At the DFT-LDA level, TaNbO5 in Pm shows a volume of 13.5 Å³/atom.
At the DFT (PBEsol) level, Ta2Ru2IrCo3 in C2/m (biaxially strained by -1.5% in the (001) plane) shows a lattice constant a of 8.960 Å, a lattice constant b of 5.246 Å, a lattice constant c of 5.305 Å, a density of 15.02 g/cm³, a mean distance to the nearest neighbour of 2.596 Å and a shortest distance from Ru to its first shell of neighbours of 2.596 Å.